{"compound": "Hg3BeSeTe3", "space_group": "Pmm2, #25", "method": "GW (G0W0 from r2SCAN)", "theoretical bandgap [eV]": 0.5}